{"compound": "Cu3In2", "space_group": "Fddd", "method": "r2SCAN meta-GGA", "density [g/cm³]": 8.470, "mean distance to the nearest neighbour [Å]": 2.602, "lattice constant a [Å]": 3.026, "lattice constant b [Å]": 9.199, "lattice constant c [Å]": 23.68, "mean distance from the Cu site to its 8 nearest neighbours [Å]": 2.724}
{"compound": "Cd3MgS2Te2", "space_group": "Pmm2", "method": "DFT (PBEsol)", "density [g/cm³]": 4.920, "mean distance to the nearest neighbour [Å]": 2.620, "lattice constant a [Å]": 4.373, "lattice constant b [Å]": 4.376, "lattice constant c [Å]": 12.01, "mean distance from the Mg site to its 4 nearest neighbours [Å]": 2.622}
{"compound": "V3Al", "space_group": "Cmcm", "method": "r2SCAN meta-GGA", "density [g/cm³]": 5.451, "mean distance to the nearest neighbour [Å]": 2.568, "lattice constant a [Å]": 5.847, "lattice constant b [Å]": 8.787, "lattice constant c [Å]": 4.265, "shortest distance from V to another atom [Å]": 2.564}
{"compound": "BaSrMgGa2P4", "space_group": "Cm", "method": "r2SCAN meta-GGA", "density [g/cm³]": 4.119, "mean distance to the nearest neighbour [Å]": 2.573, "lattice constant a [Å]": 15.43, "lattice constant b [Å]": 3.907, "lattice constant c [Å]": 7.247, "β of the conventional cell [°]": 108.9}
{"compound": "Cs2CaMn2Te4", "space_group": "C2/m", "method": "r2SCAN meta-GGA", "remark": "not the ground state", "density [g/cm³]": 4.526, "mean distance to the nearest neighbour [Å]": 3.031, "lattice constant a [Å]": 17.30, "lattice constant b [Å]": 4.613, "lattice constant c [Å]": 8.985, "β of the conventional cell [°]": 108.6}
{"compound": "HfHgS2", "space_group": "R-3m", "method": "r2SCAN meta-GGA", "density [g/cm³]": 7.162, "mean distance to the nearest neighbour [Å]": 2.807, "lattice constant a [Å]": 3.615, "lattice constant c [Å]": 27.23, "mean distance from the Hf site to its 6 nearest neighbours [Å]": 2.538}
{"compound": "Pb3SeTe2", "space_group": "P-3m1", "method": "r2SCAN meta-GGA", "density [g/cm³]": 8.018, "mean distance to the nearest neighbour [Å]": 3.185, "lattice constant a [Å]": 4.536, "lattice constant c [Å]": 11.11, "mean distance from the Pb site to its 6 nearest neighbours [Å]": 3.209}
{"compound": "CdHgSe2", "space_group": "R3m", "method": "DFT (PBEsol)", "density [g/cm³]": 6.828, "mean distance to the nearest neighbour [Å]": 2.647, "lattice constant a [Å]": 4.330, "lattice constant c [Å]": 42.32, "mean distance from the Hg site to its 4 nearest neighbours [Å]": 2.656}
{"compound": "Sn3HfS3Se5", "space_group": "P3m1", "method": "r2SCAN+rVV10", "density [g/cm³]": 5.701, "mean distance to the nearest neighbour [Å]": 2.638, "lattice constant a [Å]": 3.751, "lattice constant c [Å]": 24.52, "mean distance from the Hf site to its 6 nearest neighbours [Å]": 2.616}
{"compound": "ordered Sn0.375Si0.625", "space_group": "Pmm2", "method": "r2SCAN meta-GGA", "density [g/cm³]": 4.105, "mean distance to the nearest neighbour [Å]": 2.478, "lattice constant a [Å]": 4.102, "lattice constant b [Å]": 4.141, "lattice constant c [Å]": 11.82, "mean distance from the Sn site to its 4 nearest neighbours [Å]": 2.635}
{"compound": "WTa4C5", "space_group": "R3m", "method": "r2SCAN meta-GGA", "density [g/cm³]": 12.09, "mean distance to the nearest neighbour [Å]": 2.077, "lattice constant a [Å]": 3.590, "lattice constant c [Å]": 35.72, "mean distance from the Ta site to its 4 nearest neighbours [Å]": 2.109}
{"compound": "Sc2BiSbS6", "space_group": "Cm", "method": "r2SCAN+D3(BJ)", "density [g/cm³]": 4.417, "mean distance to the nearest neighbour [Å]": 2.580, "lattice constant a [Å]": 18.39, "lattice constant b [Å]": 3.816, "lattice constant c [Å]": 6.615, "β of the conventional cell [°]": 96.93}
{"compound": "HfZrCuNiSn4", "space_group": "Pmm2", "method": "r2SCAN meta-GGA", "density [g/cm³]": 9.161, "mean distance to the nearest neighbour [Å]": 2.765, "lattice constant a [Å]": 4.180, "lattice constant b [Å]": 4.217, "lattice constant c [Å]": 8.913, "mean distance from the Ni site to its 12 nearest neighbours [Å]": 2.841}
{"compound": "NbTaCo3Ir", "space_group": "R3m", "method": "DFT (PBEsol)", "density [g/cm³]": 13.59, "mean distance to the nearest neighbour [Å]": 2.511, "lattice constant a [Å]": 4.731, "lattice constant c [Å]": 12.15, "mean distance from the Nb site to its 16 nearest neighbours [Å]": 2.852}
{"compound": "Hf3PdNi2", "space_group": "P4/mmm", "method": "r2SCAN meta-GGA", "density [g/cm³]": 12.69, "mean distance to the nearest neighbour [Å]": 2.762, "lattice constant a [Å]": 3.188, "mean distance from the Hf site to its first shell of neighbours [Å]": 2.933}
{"compound": "Hf5Al", "space_group": "P-62m", "method": "r2SCAN meta-GGA", "density [g/cm³]": 12.09, "mean distance to the nearest neighbour [Å]": 3.040, "lattice constant a [Å]": 5.424, "lattice constant c [Å]": 4.957, "mean distance from the Hf site to its 12 nearest neighbours [Å]": 3.104}
{"compound": "CdHfF6", "space_group": "P4/mmm", "system": "P4/mmm order with 33% unlike pairs", "method": "r2SCAN meta-GGA", "density [g/cm³]": 4.312, "mean distance to the nearest neighbour [Å]": 2.023}
{"compound": "Ni9InSn2", "space_group": "P-6m2", "method": "DFT (PBEsol)", "density [g/cm³]": 8.960, "mean distance to the nearest neighbour [Å]": 2.450, "lattice constant a [Å]": 2.906, "lattice constant c [Å]": 22.31, "mean distance from the Ni site to its 12 nearest neighbours [Å]": 2.688}
{"compound": "LuGa3", "space_group": "I4/mmm", "method": "r2SCAN meta-GGA", "density [g/cm³]": 8.583, "mean distance to the nearest neighbour [Å]": 2.761, "lattice constant a [Å]": 7.307, "lattice constant c [Å]": 11.14, "mean distance from the Lu site to its 12 nearest neighbours [Å]": 3.037}
{"compound": "PdSi", "space_group": "F-43m", "method": "r2SCAN meta-GGA", "density [g/cm³]": 5.649, "mean distance to the nearest neighbour [Å]": 2.342, "lattice constant a [Å]": 5.408, "shortest distance from Pd to another atom [Å]": 2.342, "lab value": "PdSi (MnP type, Pnma): density = 7.76 g/cm³"}
{"compound": "Al6BAs7", "space_group": "R3m", "method": "r2SCAN meta-GGA", "density [g/cm³]": 3.820, "mean distance to the nearest neighbour [Å]": 2.374, "lattice constant a [Å]": 3.936, "lattice constant c [Å]": 67.78, "mean distance from the As site to its first shell of neighbours [Å]": 2.413}
{"compound": "Re2AlGaSi2", "space_group": "P21/m", "method": "HSE06 hybrid DFT", "density [g/cm³]": 10.83, "mean distance to the nearest neighbour [Å]": 2.556}
{"compound": "Nb5Cr4", "space_group": "I4/mmm", "method": "r2SCAN meta-GGA", "density [g/cm³]": 8.246, "mean distance to the nearest neighbour [Å]": 2.625, "lattice constant a [Å]": 9.370, "lattice constant c [Å]": 3.085, "mean distance from the Nb site to its 14 nearest neighbours [Å]": 2.892}
{"compound": "PbBrCl", "space_group": "Cmmm", "method": "r2SCAN meta-GGA", "density [g/cm³]": 4.963, "mean distance to the nearest neighbour [Å]": 2.939, "lattice constant a [Å]": 9.483, "lattice constant b [Å]": 10.13, "lattice constant c [Å]": 4.494, "mean distance from the Pb site to its 6 nearest neighbours [Å]": 2.968}
{"compound": "Co3CuPtNi3", "space_group": "Fmmm", "method": "r2SCAN meta-GGA", "density [g/cm³]": 10.98, "mean distance to the nearest neighbour [Å]": 2.487, "lattice constant a [Å]": 7.315, "lattice constant b [Å]": 7.361, "lattice constant c [Å]": 13.74, "mean distance from the Cu site to its 12 nearest neighbours [Å]": 2.526}
{"compound": "HfFePb", "space_group": "Pnma", "method": "r2SCAN meta-GGA", "density [g/cm³]": 13.15, "mean distance to the nearest neighbour [Å]": 2.514, "lattice constant a [Å]": 6.715, "lattice constant b [Å]": 4.295, "lattice constant c [Å]": 7.731, "mean distance from the Fe site to its 9 nearest neighbours [Å]": 2.822}
{"compound": "Pb2NbIrO6", "space_group": "P4/mmm", "system": "P4/mmm-type order, 33% pairs of dissimilar atoms", "method": "r2SCAN meta-GGA", "density [g/cm³]": 10.08, "mean distance to the nearest neighbour [Å]": 2.136}
{"compound": "IrPt2AgAl4", "space_group": "Pmmm", "method": "DFT (PBEsol)", "density [g/cm³]": 11.49, "mean distance to the nearest neighbour [Å]": 2.640, "lattice constant a [Å]": 3.007, "lattice constant b [Å]": 5.838, "lattice constant c [Å]": 6.568, "mean distance from the Ir site to its 8 nearest neighbours [Å]": 2.634}
{"compound": "FeWS2Se2", "space_group": "C2/m", "method": "r2SCAN+rVV10", "density [g/cm³]": 6.576, "mean distance to the nearest neighbour [Å]": 2.425, "lattice constant a [Å]": 13.19, "lattice constant b [Å]": 3.302, "lattice constant c [Å]": 5.937, "β of the conventional cell [°]": 115.6}
{"compound": "CoPdSn2", "space_group": "P-3m1", "method": "r2SCAN meta-GGA", "density [g/cm³]": 9.097, "mean distance to the nearest neighbour [Å]": 2.616, "lattice constant a [Å]": 3.959, "lattice constant c [Å]": 5.416, "mean distance from the Pd site to its 8 nearest neighbours [Å]": 2.728}
{"compound": "Ni2HgGa", "space_group": "P42/mmc", "method": "r2SCAN meta-GGA", "density [g/cm³]": 11.74, "mean distance to the nearest neighbour [Å]": 2.531, "lattice constant a [Å]": 6.190, "lattice constant c [Å]": 5.725, "mean distance from the Ni site to its 12 nearest neighbours [Å]": 2.691}
{"compound": "Sn2Cd2SeTe3", "space_group": "I4/mmm", "method": "r2SCAN meta-GGA", "density [g/cm³]": 6.648, "mean distance to the nearest neighbour [Å]": 3.016, "lattice constant a [Å]": 6.112, "lattice constant c [Å]": 12.36, "mean distance from the Cd site to its 6 nearest neighbours [Å]": 3.069}